zirconium vanadium nickel arsenide (Zr₂VNi₄As₄) (Pm) / DFT (r2SCAN) / net moment: 0.1 μB per atom
Cu₆Ag₆Sb₄SeS₁₂ (I4̄3m) / DFT (r2SCAN) / net moment: 0.1 μB per atom
EuPS₃ (P2₁/c) / DFT (r2SCAN) / net moment: 1.4 μB per atom
Fe2Se (Cmcm) / r2SCAN+rVV10 / net moment: 0.0 μB per atom
lead ruthenium oxide (Pb₃RuO₇) (Cmmm) / DFT (r2SCAN) / net moment: 0.0 μB per atom
MoCrCoIr (Pmmm) / DFT (r2SCAN) / net moment: 0.2 μB per atom
PdBa₄SBr₂ (P2/m) / r2SCAN+rVV10 / net moment: 0.2 μB per atom
intermetallic Hf₅Mn₄Zn (P4/mmm) / DFT (r2SCAN) / net moment: 0.5 μB per atom
potassium manganese selenide (K₂MnSe₂) (Ibam) / r2SCAN+rVV10 / net moment: 0.0 μB per atom
VAt₂ (P3̄m1) / r2SCAN+rVV10 / net moment: 0.0 μB per atom
intermetallic TiCo₄Cu (F4̄3m) / DFT (r2SCAN) / net moment: 0.9 μB per atom
intermetallic HfNi₈ (I4/mmm) / DFT (r2SCAN) / net moment: 0.4 μB per atom
Y₆CAs₂ (P2₁/c) / DFT (r2SCAN) / net moment: 0.2 μB per atom
cerium palladium copper antimonide (Ce₂PdCuSb₄) (P4̄m2) / r2SCAN+rVV10 / net moment: 0.0 μB per atom
intermetallic Co₈Cu (I4/mmm) / DFT (r2SCAN) / net moment: 1.6 μB per atom
barium chromium molybdenum oxide (Ba₃Cr₂MoO₉) (P6₃/mmc) / r2SCAN+U / net moment: 0.0 μB per atom
cesium manganese hydride (Cs₃Mn₂H₉) (P6₃/mmc) / DFT (r2SCAN) / net moment: 0.0 μB per atom
intermetallic Y₆Rh₂Bi (Immm) / DFT (r2SCAN) / net moment: 0.1 μB per atom
RuOF (P4₂/m) / DFT (r2SCAN) / net moment: 0.0 μB per atom
RbW2MoO8 (P-3m1) / r2SCAN+U / net moment: 0.0 μB per atom
sodium europium sulfide (NaEuS₂) (R3̄m) / DFT (r2SCAN) / net moment: 1.5 μB per atom
intermetallic Ti₃VAl₂ (Cmmm) / DFT (r2SCAN) / net moment: 0.1 μB per atom
Ti3MnPd2Al3 (P-62m) / DFT (r2SCAN) / net moment: 0.1 μB per atom
Zr6Fe16Si7 (I4/mmm) / DFT (r2SCAN) / net moment: 0.0 μB per atom